DFT results

[r²SCAN on r²SCAN+rVV10 geometries] monoclinic HfO2(-111) fluorinated to 18.3 F atoms/nm², F atom (bonded to Mo; F-Mo 1.81 Å) of intact adsorbed MoF6, coverage 0.76 per nm² (remark: the surface is metastable, as it has a lower form; a bond of the surface opens; less sure, as electrons probably drifted into a level that the hole pulls down): final-state Bader charge of F, including the core-hole charge = 0.08 e, adsorbate's uptake of Bader electrons in response to core ionisation (overstates the charge transfer) = 0.19